Simulation summary

## BaMnWO6 [P312]
DFT (PBEsol) results
wavenumber of the lowest-lying optical phonon at the Brillouin zone centre (negative if imaginary): 68.92 cm^-1

## Ba2RuCoO6 [Fm-3m]
DFT (r2SCAN) results
remark: doubtful
formation enthalpy: -2.07 eV atom⁻¹

## GaO [P41212]
DSH results
theoretical minimum direct energy gap: 5.947 eV

## BaBiO3 [Pm-3m], at 4 GPa
LAK results
electronic density of states near the Fermi level (within about 0.2 eV): 0.149 states/eV per atom

## PtLi3NaO4 [P1]
r2SCAN+rVV10 results
volume: 10.9 A^3/atom

## HgPt2Sc [P4/mmm]
RPA@r2SCAN results
formation enthalpy: -0.73 eV atom⁻¹

## Ta2Mg4O9 [P-3c1], P-3c1 ordering, 17% unlike pairs
DFT (PBEsol) results
formation enthalpy: -2.74 eV atom⁻¹

## Ni3Se4 [C2/m], at the lattice parameters of Pd3Se4
hybrid DFT (HSE06) results
electronic density of states near the Fermi level (within about 0.2 eV): 0.435 states/eV per atom